First-principles data

compound	case	method	remark	core-level Cl 2p3/2 binding energy (from the vacuum level of the adsorbate-free surface, calibrated to one measured line) [eV]
amorphous HfO2 with 6.7 OH per nm²	Cl atom (bonded to Hf of the surface) of reacted SiCl4 (split into Cl3Si (on O) and Cl (on Hf)), coverage 0.84 per nm²	PBEsol ΔSCF on r²SCAN+rVV10 geometries	its lab check passed, but had no case like this; one small patch, and a learned potential made the glass; other products may be lower	202.23
dried amorphous SiO2, with strained, exposed Si and 1.4 free OH per nm²	Cl atom (bonded to Mo; Cl-Mo 2.24 Å) of intact adsorbed MoOCl4, coverage 0.69 per nm²	PBEsol ΔSCF on r²SCAN+rVV10 geometries	its lab check passed, but had no case like this; one small patch, and a learned potential made the glass; the surface is metastable, as it has a lower form; at best metastable, as a reacted form is lower; less sure, as electrons probably drifted into a level that the hole pulls down	205.96